Computed values

r2SCAN+D3(BJ) run on SbN₉ (R-3, rhombohedral), under 8 GPa finished: dilatation ΔV/V = -18.53 %
r2SCAN+rVV10 run on LaRuBiO6 (P312) finished: total magnetic moment per atom = 0.22 μB per atom
vdW-DF-cx run on ordered Hf₀.₅Zr₁.₅Pd (P4mm, tetragonal) finished: electronic density of states near the Fermi level (within about 0.2 eV) = 0.672 states/eV per atom
PET-MAD-S 1.6 (machine-learned potential) run on FrRbAg2Te2 (P-3m1) finished: elastic stiffness c44 = 9.68 GPa, Poisson's ratio νH in the Hill approximation = 0.279, isotropic aggregate VP = 2.607 km/s, transverse sound velocity vt of the polycrystalline aggregate = 1.443 km/s, Debye temperature (elastic) = 143.6 K
PBEsol run on Cs3F2Br (P-3m1), -4.5% biaxial strain in the (10-10) plane, other dimensions held (remark: without LO-TO splitting) finished: highest-frequency Γ mode without LO–TO splitting = 219 cm⁻¹
vdW-DF-C09 run on ZrTa₂PdZn₂ (I4mm, tetragonal) finished: electronic density of states near the Fermi level (within about 0.4 eV) = 0.852 states/eV per atom
PBEsol run on MgK2ZnH4F2 (I4/mmm) (remark: doubtful) finished: ⟨ε∞⟩ = 3.410, polarization-averaged long-wavelength refractive index = 1.847
PBEsol run on MgSrF₂ (R-3m, rhombohedral) finished: average volume per atom = 18.8 Å^3/atom
PET-OMAD-S (machine-learned potential) run on Ga₃As₂Sb (P3m1, trigonal) finished: B0 = 56 GPa
B3LYP+SOC run on Ba4Y3LuO10 (Cm) finished: calculated band gap = 4.44 eV
r2SCAN run on Mn₂Ge (P6₃/mmc, hexagonal), under +1.5% shear between [0001] and [11-20] finished: ⟨dNN⟩ = 2.515 angstrom, d_min(Ge–first shell) = 2.451 angstrom, distance from germanium to the furthest atom in its first coordination sphere = 2.800 angstrom
TPSS run on SnHf₃CGe₃ (P3m1, trigonal) finished: electronic density of states near the Fermi level (within about 0.2 eV) = 0.188 states/eV per atom